Formula	Symmetry	System	Theory	κph ∥ c (300 K, BTE, r2SCAN) [W/m·K]	experimental value
La2C3N6	R-3c, no. 167	temperature: 300	r2SCAN	2.10	-
ZnMgO2	Pna2_1, no. 33	temperature: 300	r2SCAN	28.58	-
Al2GaInO6	C2/c, no. 15	temperature: 300, grain: 1	r2SCAN	7.46	-
indium(III) selenide	Cc, no. 9	temperature: 300	r2SCAN+rVV10	2.57	In2Se3 (α): thermal conductivity 1.05 W/(m K) (300 K)
AgMg2InS4	Pmn21	temperature: 300	r2SCAN+rVV10	2.16	-
ZrCa2O4	Pbca, no. 61	temperature: 300	r2SCAN	4.57	-
kesterite InZn2CuS4	-	temperature: 300	r2SCAN	12.31	-
AgZn2InS4	I-4	temperature: 300	r2SCAN	3.29	-